Calculated properties

Crystal, Symmetry, Case, Theory, Result
triclinic Mg2CoAs2O8, "P-1, #2", -, DFT (PBEsol), maximum local spin moment 2.554 μB
tetragonal TiPt8, "I4/mmm, #139", -3% uniaxial deformation along [110], OFR2, calculated band gap 0.00 eV